compound; case; method; remark; result
hydroxylated m-HfO2(-111) with terminal and bridging OH coverages of 2.3 and 2.3 nm⁻²; "surface Hf atom (bonded to 6 O, and to N of the adsorbate; 1.8 Å below the adsorbate-free surface's top heavy atom; one of 2 alike) beside the adsorbed product of the step O-H* + Sb(NMe2)3 → O-Sb(NMe2)2* + HNMe2, 0.76 nm⁻² coverage"; PBEsol ΔSCF on r2SCAN+rVV10 geometries; "its lab check passed, but had no case like this; the product may have lower forms; less sure, as electrons probably drifted into a level that the hole pulls down; less sure for a transition metal in a compound"; hafnium 4f7/2 core-electron binding energy shift (ΔCEBE) from the same level in the substrate 0.03 eV
θ-TaN(0001), with a full layer of NH in the places of the next N; "Hf atom (in C6H18HfN3; bonded to 3 N, and to 3 N of the surface) of the adsorbed product of the step N-H* + Hf(NMe2)4 → N-Hf(NMe2)3* + HNMe2, 1.12 nm⁻² coverage"; r2SCAN ΔSCF on r2SCAN+rVV10 geometries; "not checked against measurements; an idealized termination; the program warned about the relaxation's electronic state; the slab is probably too thin, so it may be 0.4 eV off; the product may have lower forms; less sure for a transition metal in a compound"; "ΔBE(Hf 4f7/2) + Φ(adsorbate-free surface), relative to Hf coordinated to 4 N in gaseous Hf(NMe2)4 -2.17 eV; initial-state part of the Hf 4f7/2 shift (relative to Hf bonded to 4 N in gaseous Hf(NMe2)4, after adding the adsorbate-free surface's work function) -0.31 eV; final-state (screening) part of the Hf 4f7/2 shift (relative to Hf bonded to 4 N in gaseous Hf(NMe2)4, after adding the adsorbate-free surface's work function) -1.86 eV"
ZrO2(-111) (monoclinic, hydroxylated, bridging OH at 4.5 nm⁻²); Hf atom (bonded to 6 C and 2 Cl, and to 2 O of the surface) of intact adsorbed HfCp2Cl2, 0.75 nm⁻² coverage; r2SCAN ΔSCF on r2SCAN+rVV10 geometries; "not checked against measurements; partly dissociated, with a bond stretched by over 18%; at best metastable, as a reacted form is lower; a bond of the surface opens; less sure for a transition metal in a compound"; "core-level Hf 4f7/2 binding-energy shift (relative to Hf bonded to 2 Cl and 10 C in gaseous HfCp2Cl2) -0.97 eV; initial-state part of the Hf 4f7/2 shift (relative to Hf bonded to 2 Cl and 10 C in gaseous HfCp2Cl2) 0.09 eV; final-state (screening) part of the Hf 4f7/2 shift (relative to Hf bonded to 2 Cl and 10 C in gaseous HfCp2Cl2) -1.06 eV"